DFT results

* ordered Ge0.5Sn0.25Si0.25O2 [No. 71]: rev-vdW-DF2 hole mass (harmonic mean over directions) 1.358 m_e
* Na2MgSeS [I212121]: PBEsol (remark: doubtful) hole mass (harmonic mean over directions) 3.929 m_e
* SnSi2O6 [No. 5]: LDA hole mass (harmonic mean over directions) 2.916 m_e
* xenotime-type scandium(III) phosphate: PBE (remark: doubtful) hole mass (harmonic mean over directions) 2.490 m_e
* InTe [R3m]: r²SCAN+D3(BJ) hole mass (harmonic mean over directions) 0.156 m_e; vs lab value: InTe (tetragonal, I4/mcm): hole mass = 0.26 m_e
* ordered Si0.5Ge1.5N2O [No. 1]: PBE (remark: doubtful) hole mass (harmonic mean over directions) 2.313 m_e
* Pb6SSe2Te3 [C2/m]: PBE (remark: doubtful) hole mass (harmonic mean over directions) 0.108 m_e
* YScAl2N4 [No. 166]: PBE hole mass (harmonic mean over directions) 0.459 m_e
* BaPbSr2Hf4O12 [No. 139]: PBEsol (remark: doubtful) hole mass (harmonic mean over directions) 1.387 m_e
* ordered Mg0.25Cd0.25Zn0.5O [No. 8]: PBE+D3+U (remark: doubtful) hole mass (harmonic mean over directions) 0.748 m_e
* Sr2ZnN2 [No. 139]: PW91 (remark: doubtful) hole mass (harmonic mean over directions) 0.794 m_e
* Rb2N2O3S3 [No. 6]: PBEsol (remark: doubtful) hole mass (harmonic mean over directions) 4.591 m_e
* antiferrodistortive strontium titanium trioxide: LDA (remark: doubtful) hole mass (harmonic mean over directions) 1.550 m_e
* ScCu3In2O6 [No. 12]: r²SCAN+D3(BJ)-ATM (remark: doubtful) hole mass (harmonic mean over directions) 2.826 m_e
* SiSSe [No. 156]: r²SCAN+D3(BJ) hole mass (harmonic mean over directions) 0.542 m_e
* ordered Ba0.5Sr0.5Cu2O2 [No. 119]: PBE+U hole mass (harmonic mean over directions) 2.815 m_e